Computed values

[r2SCAN] low-density a-InGaZnO4 (ρ = 5.53 g/cm³), O atom (bonded to 3 Ga; to 4 Ga without the defect; 2.21 Å from the defect) at an O vacancy (charge +2; the missing O was bonded to 3 Ga and 1 Zn; nearest metals Ga at 2.1 Å, Zn at 2.3 Å, Ga at 2.4 Å, Ga at 2.4 Å and Ga at 3.1 Å) (remark: not checked against measurements; a learned potential made the glass; without the cell's charged background, about 0.2 eV higher per unit of positive charge; with the core hole its sign may differ): O 1s binding energy shift in the initial-state approximation, relative to the O mean in the pristine film = 1.15 eV, initial-state chemical shift of the O 1s XPS binding energy from the same atom's defect-free value = 0.74 eV